Simulation summary

stannite CuZn2InS4 in I-42m by MN15 => computed Eg (direct) 3.610 eV
ordered In₀.₅Ga₀.₂₅Al₀.₂₅As in No. 121 by B1WC => computed Eg (direct) 1.021 eV